We ran r²SCAN on CsAgGeF6 (P312, #149) and found that its net magnetization is 0.00 μ_B/atom. When KIrS2 (R-3m, #166) is calculated with r²SCAN, the net magnetization is 0.00 μ_B/atom. We ran r²SCAN on Lu3Pt2CuIn3 (P-62m) and found that its net magnetization is 0.00 μ_B/atom. When LiBe2MoO4 (P2/c, #13) is calculated with r2SCAN+U, the net magnetization is 0.00 μ_B/atom. When LiGaSeS (P21/c, #14) is calculated with GGA-PBE, the net magnetization is 0.00 μ_B/atom. We ran GGA-PBE on CaPdBi (Pnma, #62) and found that its net magnetization is 0.00 μ_B/atom. When NH4Se2Br3 (P-1, #2) is calculated with r2SCAN+D4, the net magnetization is 0.00 μ_B/atom. When SrGa2S4 (Fddd, #70) is calculated with r²SCAN, the net magnetization is 0.00 μ_B/atom. We ran r²SCAN on Ti2H (Pn-3m, #224) and found that its net magnetization is 0.00 μ_B/atom. When NdRe2B2 (Fddd) is calculated with GGA-PBE (remark: 4f moments left out), the net magnetization is 0.00 μ_B/atom. We ran optB86b-vdW on CdSb4Te7 (P-3m1) and found that its net magnetization is 0.00 μ_B/atom. We ran r2SCAN+U on MnPd2O6 (Pm) and found that its net magnetization is 0.00 μ_B/atom. When BaGaGeBi (I4/mmm, #139) is calculated with GGA-PBE, the net magnetization is 0.00 μ_B/atom. We ran GGA-PBE on Y2CoCu (Fm-3m, #225) and found that its net magnetization is 0.07 μ_B/atom. We ran r²SCAN on CsKHg2F6 (P4/mmm, #123) and found that its net magnetization is 0.00 μ_B/atom. We ran r²SCAN on BaB2O4 (Imma, #74) and found that its net magnetization is 0.00 μ_B/atom.